Compound  Symmetry  Case  Method  Remark  Result
β-silicon nitride  P6_3/m  Pd replacing Si  r²SCAN  this charge state isn't settled  QTAIM charge of the Pd atom with the defect in the 0 charge state 1.04 e; QTAIM charge of the Pd atom with the defect in the -1 charge state 0.95 e; QTAIM charge of the Pd atom with the defect in the -2 charge state 0.76 e
α-PdCl2(110)  -  top Pd atom (originally bonded to 4 Cl) carrying 1 acac (the surface has 1 Cl fewer), 1.55 nm² cell  r²SCAN+rVV10  a state may be metastable  net Bader charge on the Pd atom 0.85 e; total Bader charge on the ligands -0.37 e; outward relaxation of the Pd atom 1.16 Å; minimum Pd-surface bond length 2.31 Å; CN of Pd to the surface (remaining bonds, excluding ligands) 2